{"formula": "Mg₃WN₄", "sg": "Pmn2₁", "xc": "derived from r²SCAN and from AFQMC on cohesion (with the RPA's size correction)", "AFQMC cohesive energy density [eV/Å³]": 0.4}
{"formula": "ilmenite sodium antimonate", "sg": "R3̄", "xc": "derived from r²SCAN and from AFQMC on cohesion (with the RPA's size correction)", "AFQMC cohesive energy density [eV/Å³]": 0.323}